Experiment gives Sb2Se3 (Pnma) an electron affinity of 4.15 eV.
Task: estimate the r2SCAN+D3(BJ) result for a sheet of rhombohedral Sb2Se3 (space group R-3m) (3 layers).
Answer: electron affinity 4.87 eV